Calculated properties

According to r2SCAN on r2SCAN+rVV10 geometries, a surface Ir atom (bonded to 9 Ir, and to Br of the adsorbate; 0.1 Å above the adsorbate-free surface's top heavy atom; one of 3 alike) beside intact adsorbed SiBr4 on bare Ir(111) (coverage 0.98 per nm²) (remark: at best metastable, as a reacted form is lower) has an atoms-in-molecules (AIM) charge on Ir in the ground state of 0.03 e and a Bader charge on Ir in the core-hole state, including the charge of the hole of -0.13 e.